transition-state theory on RPBE with r2SCAN+rVV10's prefactor run on single Co adatom on the Cu(111) surface alloy with 25 at.% Al in the outermost layer (remark: not checked against measurements; the added element's arrangement is assumed; only a scale, as the barrier is under 3 kT) finished: jump rate per path along the easiest diffusion direction at 25 °C = 1.4e+11 s⁻¹, jump rate per path along the easiest diffusion direction at 100 °C = 2.5e+11 s⁻¹, jump rate per path along the easiest diffusion direction at 250 °C = 4.8e+11 s⁻¹, jump rate per path along the easiest diffusion direction at 400 °C = 6.9e+11 s⁻¹